First-principles data

Q: What does DFT (r2SCAN) give for CeRu₄As₁₂ (Im-3)?
A: The F_vib(50 K) is 35 meV per atom, the F_vib(100 K) is 32 meV per atom, the F_vib(200 K) is 16 meV per atom, the F_vib(298 K) is -10 meV per atom, the F_vib(600 K) is -133 meV per atom and the F_vib(1000 K) is -355 meV per atom.

Q: What does r²SCAN+rVV10 give for ordered Mg₀.₅Zn₀.₅Te₀.₅Se₀.₅ (R3m)?
A: The F_vib(50 K) is 29 meV per atom, the F_vib(100 K) is 23 meV per atom, the F_vib(200 K) is 1 meV per atom, the F_vib(298 K) is -31 meV per atom, the F_vib(600 K) is -175 meV per atom and the F_vib(1000 K) is -426 meV per atom.

Q: What does DFT (r2SCAN) give for Ba2ZnS2F2 (P-4m2)?
A: The F_vib(50 K) is 32 meV per atom, the F_vib(100 K) is 28 meV per atom, the F_vib(200 K) is 10 meV per atom, the F_vib(298 K) is -19 meV per atom, the F_vib(600 K) is -151 meV per atom and the F_vib(1000 K) is -385 meV per atom.

Task: estimate the DFT (r2SCAN) result for CuFe2Rh3S8 (R3m).
Answer: F_vib(50 K) 44 meV per atom, F_vib(100 K) 42 meV per atom, F_vib(200 K) 30 meV per atom, F_vib(298 K) 8 meV per atom, F_vib(600 K) -99 meV per atom and F_vib(1000 K) -300 meV per atom

Q: What does DFT (r2SCAN) give for CaPtSb (Pnma)?
A: The F_vib(50 K) is 23 meV per atom, the F_vib(100 K) is 17 meV per atom, the F_vib(200 K) is -7 meV per atom, the F_vib(298 K) is -43 meV per atom, the F_vib(600 K) is -197 meV per atom and the F_vib(1000 K) is -462 meV per atom.

Task: estimate the DFT (r2SCAN) result for BaSi4O9 (P321).
Answer: F_vib(50 K) 97 meV per atom, F_vib(100 K) 96 meV per atom, F_vib(200 K) 90 meV per atom, F_vib(298 K) 79 meV per atom, F_vib(600 K) 14 meV per atom and F_vib(1000 K) -123 meV per atom

Q: What does r²SCAN+U give for K₂NiO₂ (I4/mmm)?
A: The F_vib(50 K) is 43 meV per atom, the F_vib(100 K) is 39 meV per atom, the F_vib(200 K) is 22 meV per atom, the F_vib(298 K) is -6 meV per atom, the F_vib(600 K) is -132 meV per atom and the F_vib(1000 K) is -356 meV per atom.

Q: What does DFT (r2SCAN) give for SrRhTeO₆ (P312)?
A: The F_vib(50 K) is 69 meV per atom, the F_vib(100 K) is 68 meV per atom, the F_vib(200 K) is 58 meV per atom, the F_vib(298 K) is 42 meV per atom, the F_vib(600 K) is -43 meV per atom and the F_vib(1000 K) is -211 meV per atom.